DFT results

## YAgW₂O₈ (C2/m), neutral point defect V_{O} (site 3 of 5), supercell size: 24 atoms
HSE06 results
calculated E_LUMO − E_HOMO: 2.168 eV

## Na₂YbCdSb₂ (Pmc2₁), point defect Ag_{Cd}, 1 out of 4
PBEsol0 results
remark: 4f levels left out
calculated E_LUMO − E_HOMO: 0.000 eV

## WO2F2, Nb substituting for W in a sheet, 25% Nb
HSE06 results
calculated E_LUMO − E_HOMO: 1.600 eV
total magnetic moment per cell: 1 Bohr magnetons
maximum local spin moment: 0.493 Bohr magnetons

## Cs₂Pt₃Se₄ (Fmmm), point defect P_{Se}, 1 out of 16
DD-RSH-CAM results
calculated E_LUMO − E_HOMO: 1.395 eV
total magnetic moment per cell: 1 Bohr magnetons
maximum local spin moment: 0.210 Bohr magnetons

## Ge₃P₄ (P4̄3m), neutral point defect Ge_{P}, supercell size: 28 atoms
HSE06 results
calculated E_LUMO − E_HOMO: 0.000 eV

## silica (P2₁2₁2₁), point defect Pt_{Si} (site 1 of 2), doped with 6.25% platinum
DD-PBE0 results
calculated E_LUMO − E_HOMO: 4.734 eV
total magnetic moment per cell: 2 Bohr magnetons
maximum local spin moment: 0.930 Bohr magnetons

## In₅Ga₃As₈ (Pm), neutral point defect Inᵢ, supercell size: 32 atoms
SCAN+rVV10 results
calculated E_LUMO − E_HOMO: 0.000 eV

## Ge₇S₂Se₄Te (Cm)
PBEsol results
calculated E_LUMO − E_HOMO: 0.138 eV

## In4P2AsSb (Pm)
PBEsol results
calculated E_LUMO − E_HOMO: 0.000 eV

## 6H-silicon carbide (P6₃mc), point defect Mo_{Si} (site 1 of 3), doped with 16.7% molybdenum
PBEsol results
calculated E_LUMO − E_HOMO: 0.000 eV

## Cu2ZnSnS4 (Pmn21)
PBE0 results
calculated E_LUMO − E_HOMO: 1.904 eV

## MgLa₂SiO₆ (R3̄), point defect Cu_{Mg}, 1 out of 7
HSE06 results
calculated E_LUMO − E_HOMO: 3.305 eV
total magnetic moment per cell: 1 Bohr magnetons
maximum local spin moment: 0.799 Bohr magnetons

## InGa₆P₄As₃ (Cm), neutral point defect V_{As} (site 3 of 3), supercell size: 42 atoms
HSE06 results
calculated E_LUMO − E_HOMO: 0.000 eV

## In₃Al₂NP₄ (Cm)
rev-vdW-DF2 results
calculated E_LUMO − E_HOMO: 0.089 eV

## B20 iron monosilicide, point defect Os_{Fe}, 1 out of 16
BLYP results
calculated E_LUMO − E_HOMO: 0.105 eV

## Cu3N (Pm-3m), Pd substituting for Cu, 1 in 24
PBEsol results
calculated E_LUMO − E_HOMO: 0.000 eV

## Sc5Al3N8 (P4mm), neutral N vacancy (site 5 of 6), 32-atom cell
optB88-vdW results
remark: doubtful: the moment doesn't fit the electron count, so bands are partly filled on this k-mesh
calculated E_LUMO − E_HOMO: 0.000 eV

## PbSe2 (I4/mcm), Cl substituting for Se, 1 in 16
OFR2 results
calculated E_LUMO − E_HOMO: 0.000 eV

## InGa₃PAs₃ (R3m)
LDA results
calculated E_LUMO − E_HOMO: 0.000 eV

## Sc3AlO6 (C2/m), Ti substituting for Sc (5-fold site), 1 in 12
r2SCAN results
calculated E_LUMO − E_HOMO: 1.245 eV

## KTl (Cmce)
AM05 results
calculated E_LUMO − E_HOMO: 0.136 eV

## Cd₂SSe (I4₁/amd), neutral point defect Cdᵢ, supercell size: 32 atoms
MS0 results
calculated E_LUMO − E_HOMO: 0.000 eV

## Cd₅SeTe₄ (I4̄m2), point defect As_{Te} (site 2 of 2), 1 out of 12
HSE06 results
calculated E_LUMO − E_HOMO: 0.000 eV

## Cd₅HgS₆ (P2), point defect Bi_{S} (next to 4 Cd), 1 out of 12
r2SCAN results
calculated E_LUMO − E_HOMO: 0.000 eV

## Sn₃Si₅Ge₈ (I4̄), point defect In_{Si} (site 2 of 3), 1 out of 10
optPBE-vdW results
calculated E_LUMO − E_HOMO: 0.000 eV

## orthorhombic indium monosulfide, point defect W_{In}, 1 out of 16
PBEsol results
remark: doubtful: the moment doesn't fit the electron count, so bands are partly filled on this k-mesh
calculated E_LUMO − E_HOMO: 0.000 eV

## BaSr2AlO4F (I4/mcm), Bi substituting for Sr, 1 in 8
DD-r2SCANH results
calculated E_LUMO − E_HOMO: 3.265 eV
total magnetic moment per cell: 1 Bohr magnetons
maximum local spin moment: 0.458 Bohr magnetons

## Ti₃SiO₈ (Pm), vanadium incorporated on the Ti sublattice (site 3 of 3), 1 out of 6
PBEsol results
calculated E_LUMO − E_HOMO: 0.155 eV

## PdGeS (Pca2₁), point defect P_{Ge}, 1 out of 8
SCAN+rVV10 results
calculated E_LUMO − E_HOMO: 0.000 eV

## In₆N₂PAs₃ (P1), neutral point defect P_{N} (site 2 of 2), supercell size: 24 atoms
HISS results
calculated E_LUMO − E_HOMO: 0.117 eV

## Hf₂TiInN (P4/mmm), neutral point defect Ti_{In}, supercell size: 30 atoms
HSE06 results
calculated E_LUMO − E_HOMO: 0.000 eV

## Ta₃VN₄ (P6̄m2), neutral point defect Nᵢ, supercell size: 32 atoms
SCAN+rVV10 results
calculated E_LUMO − E_HOMO: 0.000 eV